Computed values

O4SiZn2 in I-42m by SevenNet-0+D3(BJ) (machine-learned potential) → c44 46.76 GPa, Hill-averaged Poisson ratio 0.355, polycrystalline P-wave velocity 5.650 km s⁻¹, transverse sound velocity v_t of the polycrystalline aggregate 2.679 km s⁻¹, θ_D from elastic constants 385.8 K; vs experiment: O4SiZn2 (willemite, R-3): Debye temperature = 815 K (298 K, calorimetric, effective value from room-temperature heat capacity)
GeLi2PbSSeTe2 in Cm by PBEsol → incompressibility 21 GPa
HfSe6SnZr in P312, -1.5% biaxial strain in the (0001) plane by PET-OMat-S+D3(BJ) (machine-learned potential) (remark: without LO-TO splitting) → highest Γ-point phonon frequency 243 cm⁻¹
Cu5W in Cmmm by r2SCAN → DOS near E_F (about ±0.2 eV) 0.629 states/eV per atom